First-principles data

When P on C's site at the Si core of the basal 90° Shockley partial in SiC (P63mc) (4H polytype, Burgers vector 1/3⟨1-100⟩, line along ⟨11-20⟩, glide plane (0001), core structure: glide set, with the single-period reconstruction, one defect per 12.3 Å of line) is calculated with HSE06 on r2SCAN geometries (remark: the same calculation in r2SCAN missed its lab check in Si), the binding energy to the dislocation in charge state +1 (positive = attractive) is 1.63 eV. When interstitial Na at the Frank partial of interstitial type in Si (Fd-3m) (Burgers vector 1/3⟨111⟩, line along ⟨110⟩, fault plane (111), core structure: 5/7 ring, with every atom fourfold, one defect per 15.4 Å of line) is calculated with r2SCAN meta-GGA (remark: this method missed its lab check), the defect–dislocation interaction energy, attraction counted as positive, Fermi energy 0.16 eV above the valence band edge is 1.10 eV and the defect–dislocation interaction energy, attraction counted as positive, Fermi energy 0.42 eV above the valence band edge is 1.10 eV.